Computed values

crystal & space group & method & result \\
\hline
PtTaNbTe₆ & Cm, no. 8 & r²SCAN+rVV10 & avg. distance from Nb to its 7 NNs 2.844 Å; avg. distance from Ta to its 7 NNs 2.836 Å \\
Ta3Nb2Se4 & Cm & r2SCAN & avg. distance from Nb to its 7 NNs 2.798 Å; avg. distance from Ta to its 7 NNs 2.720 Å \\
PtNb₂S₄Se₂ & C2/m, no. 12 & r²SCAN+D3(BJ) & avg. distance from Nb to its 7 NNs 2.542 Å \\